## In2 Pd2 Y3 (Cmmm, no. 65)
r2SCAN meta-GGA results
bulk modulus B: 73.2 GPa

## Be1 Te4 Zn3 (P-43m, no. 215)
r2SCAN+rVV10 results
bulk modulus B: 54.2 GPa

## NASICON-type BaTi4(PO4)6
r2SCAN meta-GGA results
bulk modulus B: 64.5 GPa

## Mo1 V4 Zr1 (F-43m, no. 216)
r2SCAN meta-GGA results
bulk modulus B: 183 GPa